[r2SCAN] Cd4ZnO5 (R3m), (11-20) surface, 7.0 Å film: γ_surf = 0.83 J m-2
[optB88-vdW] rhombohedral BaPb₃ (#166), (0001) surface, 14.2 Å film (remark: doubtful: it includes the strain energy of another functional's geometry): γ_surf = 0.47 J m-2
[PBEsol] tetragonal MgTmSn (#139), (100) surface, 4.4 Å film: γ_surf = 0.96 J m-2
[LDA] rock-salt ScAs (Fm-3m), (001) surface, 16.2 Å film (remark: doubtful: it includes the strain energy of another functional's geometry): γ_surf = 0.91 J m-2
[r²SCAN+SOC] monoclinic NbW₄ (#12), (100) surface, 6.5 Å film (remark: doubtful: it includes the strain energy of another functional's geometry): γ_surf = 3.90 J m-2
[HSE06] cubic Hf₃Si (#221), (111) surface, 12.2 Å film (remark: doubtful: it includes the strain energy of another functional's geometry): γ_surf = 1.73 J m-2
[HSE06] tetragonal Ti₂MoAu (#123), (110) surface, 6.8 Å film (remark: doubtful: it includes the strain energy of another functional's geometry): γ_surf = 2.12 J m-2
[HSE06] tetragonal Zr₄Al (#87), (001) surface, 4.2 Å film (remark: doubtful: it includes the strain energy of another functional's geometry): γ_surf = 1.44 J m-2
[vdW-DF-cx] rhombohedral SrCoGe₂ (#166), (112̄0) surface, 4.0 Å film (remark: doubtful: it includes the strain energy of another functional's geometry): γ_surf = 1.22 J m-2
[PET-OMat-S (machine-learned potential)] Hf2Ni2Zn3 (C2/m), (100) surface, 8.2 Å film: γ_surf = 1.80 J m-2
[PBEsol] cubic Ti₂Co₆B (#225), (111) surface, 8.4 Å film: γ_surf = 2.99 J m-2
[vdW-DF-cx] tetragonal Au₄Cu (#87), (100) surface, 6.4 Å film (remark: doubtful: it includes the strain energy of another functional's geometry): γ_surf = 1.79 J m-2 [experiment: Cu0.2Au0.8 (alloy): mean surface energy = 1.14 J/m² (1123 K)]
[LDA] orthorhombic ZrNiSi₂ (#63), (001) surface, 9.6 Å film (remark: doubtful: it includes the strain energy of another functional's geometry): γ_surf = 1.83 J m-2
[HSEsol] tetragonal CaTaNO₂ (#140), (100) surface, 5.4 Å film (remark: doubtful: it includes the strain energy of another functional's geometry): γ_surf = 1.26 J m-2
[r2SCAN] monoclinic BaN₆ (#11), (010) surface, 4.3 Å film: γ_surf = 0.26 J m-2
[PBEsol] tetragonal Hf₂PdGe₂ (#127), (100) surface, 6.5 Å film: γ_surf = 1.95 J m-2
[LDA] monoclinic Ti₈Ir₂Ga (#12), (110) surface, 4.1 Å film (remark: doubtful: it includes the strain energy of another functional's geometry): γ_surf = 2.52 J m-2
[MS-PBEl] orthorhombic KP (#19), (100) surface, 9.0 Å film (remark: doubtful: it includes the strain energy of another functional's geometry): γ_surf = 0.32 J m-2
[r²SCAN+rVV10] TiSi (Cmmm), (010) surface, 6.2 Å film (remark: doubtful: it includes the strain energy of another functional's geometry): γ_surf = 1.37 J m-2
[PET-OMat-S (machine-learned potential)] tetragonal UAsTe (#129), (100) surface, 4.1 Å film: γ_surf = 0.64 J m-2
[vdW-DF-cx] Ti4C (R-3m), (10-11) surface, 7.7 Å film (remark: doubtful: it includes the strain energy of another functional's geometry): γ_surf = 2.56 J m-2
[PBEsol] tetragonal WPt₅Cu₄ (#123), (101) surface, 10.9 Å film: γ_surf = 2.32 J m-2
[LDA] trigonal CdHgSSe (#156), (112̄0) surface, 10.6 Å film (remark: doubtful: it includes the strain energy of another functional's geometry): γ_surf = 0.34 J m-2
[PBEsol] monoclinic Ca₄IrZn (#15), (001) surface, 11.0 Å film: γ_surf = 0.81 J m-2